Nb$_{6}$RuPd [Pm$\bar{3}$] | r2SCAN | density: 9.25 g/cc | ΔE vs. competing phases: 15 meV per atom | crystal binding energy relative to isolated atoms: 6.33 eV atom⁻¹ | density of states at the Fermi level: 0.70 per eV per atom